Crystal & Symmetry & Functional & Remark & Wavenumber of the lowest-lying optical phonon at the Brillouin zone centre (negative if imaginary) [cm⁻¹] \\
\hline
HfNb3CN2 & Imm2 & MACE-MPA-0 (machine-learned potential) & - & 107.2 \\
CoPdSi4 & R-3m & MACE-MPA-0 (machine-learned potential) & - & 82.18 \\
NaGeBiTe3 & P3m1 & PBEsol & - & 51.62 \\
Ti3Nb2Ru5 & P4/mmm & PET-OMat-S (machine-learned potential) & - & 61.84 \\
FeCo3Ni8 & P-31m & MEAM (force field) & - & 108.3 \\
Y2Sb & I4/mmm & SevenNet-0 (machine-learned potential) & - & 59.75 \\
Zr4FeAg & P4/mcc & EAM (force field) & doubtful: it relaxed to a cell whose proportions differ from the given one's by over 8% & 71.80 \\
VCo2Ga3 & P4/mmm & PBEsol & - & 117.7 \\
Zr2CuZn6 & P-3m1 & PET-OMAD-S (machine-learned potential) & - & 89.23 \\
La6In2N & Fm-3m & PBEsol & - & 25.32 \\
Ba6NiAu & P-31c & PBEsol & - & 26.21 \\
CsMo3Te3 & P63/m & SevenNet-l3i5+D3(BJ) (machine-learned potential) & - & 38.46 \\